DFT results

rhombohedral silver hafnium chloride Ag2HfCl6 (#148) was studied in r2SCAN+D3(BJ), where its density ρ equals 4.693 g/cm³, its nearest-neighbor distance averaged over all atoms equals 2.476 angstrom, its lattice constant a equals 6.567 angstrom, its length of lattice vector c equals 17.25 angstrom and its average of the 6 shortest interatomic distances from the Hf site equals 2.445 angstrom.

Within r²SCAN, monoclinic Ba2Zn2Sn intermetallic (#15) is found to have a density ρ of 5.678 g/cm³, a nearest-neighbor distance averaged over all atoms of 2.992 angstrom, a lattice constant a of 10.83 angstrom, a unit-cell edge length b of 6.519 angstrom, a length of lattice vector c of 8.949 angstrom and a lattice angle β of the conventional cell of 103.9 deg.

rhombohedral gallium indium nitride Ga4In3N7 (#160) was studied in HSE, where its density ρ equals 8.021 g/cm³, its nearest-neighbor distance averaged over all atoms equals 2.181 angstrom, its lattice constant a equals 3.108 angstrom, its length of lattice vector c equals 53.55 angstrom and its average of the 6 shortest interatomic distances from the In site equals 2.274 angstrom.

Within r²SCAN, orthorhombic AuAgGa2 intermetallic (#63) is found to have a density ρ of 10.57 g/cm³, a nearest-neighbor distance averaged over all atoms of 2.709 angstrom, a lattice constant a of 3.279 angstrom, a unit-cell edge length b of 10.27 angstrom, a length of lattice vector c of 8.286 angstrom and an average of the 13 shortest interatomic distances from the Ag site of 2.995 angstrom.

Within HSE, CsTlF2 (Amm2) is found to have a density ρ of 5.797 g/cm³, a nearest-neighbor distance averaged over all atoms of 2.637 angstrom, a lattice constant a of 4.072 angstrom, a unit-cell edge length b of 3.977 angstrom, a length of lattice vector c of 13.28 angstrom and an average of the 5 shortest interatomic distances from the Cs site of 2.923 angstrom.

cubic lanthanum tin oxide La2Sn2O7 (#227) (under uniaxial strain of -2% in the [001] direction) was studied in r²SCAN, where its density ρ equals 6.801 g/cm³, its nearest-neighbor distance averaged over all atoms equals 2.141 angstrom, its shortest Sn–neighbor distance in the first coordination shell equals 2.071 angstrom, its longest Sn–neighbour distance in the first coordination sphere equals 2.086 angstrom and its strain averaged over the two transverse directions equals 0.620 %.

Within HSE, rhombohedral HgBe4SSe4 (#160) is found to have a density ρ of 5.238 g/cm³, a nearest-neighbor distance averaged over all atoms of 2.224 angstrom, a lattice constant a of 3.706 angstrom, a length of lattice vector c of 46.75 angstrom and an average of the 4 shortest interatomic distances from the Be site of 2.234 angstrom.

MgAg2TeSe4 (Cmmm) was studied in r²SCAN, where its density ρ equals 6.316 g/cm³ and its nearest-neighbor distance averaged over all atoms equals 2.733 angstrom.

Within r2SCAN+D3(BJ), C10H6F2AuI4N2 (P-1) is found to have a density ρ of 3.490 g/cm³, a nearest-neighbor distance averaged over all atoms of 1.439 angstrom, a lattice constant a of 6.399 angstrom, a unit-cell edge length b of 8.585 angstrom, a length of lattice vector c of 8.770 angstrom and a first-shell ⟨d⟩ at the F site of 2.193 angstrom.

rhombohedral ScRh4In3 intermetallic (#166) was studied in r²SCAN, where its density ρ equals 10.14 g/cm³, its nearest-neighbor distance averaged over all atoms equals 2.752 angstrom, its lattice constant a equals 4.534 angstrom, its length of lattice vector c equals 22.10 angstrom and its first-shell ⟨d⟩ at the In site equals 2.913 angstrom.

Within GGA-PBEsol, BeZnO2 (I-42d) is found to have a density ρ of 4.907 g/cm³, a nearest-neighbor distance averaged over all atoms of 1.738 angstrom, a lattice constant a of 4.257 angstrom, a length of lattice vector c of 7.948 angstrom and an average of the 4 shortest interatomic distances from the Zn site of 1.972 angstrom.

YbTaO4 (I41/amd) was studied in HSE, where its density ρ equals 8.258 g/cm³, its nearest-neighbor distance averaged over all atoms equals 1.904 angstrom, its lattice constant a equals 7.128 angstrom, its length of lattice vector c equals 6.617 angstrom and its average of the 4 shortest interatomic distances from the Ta site equals 1.842 angstrom.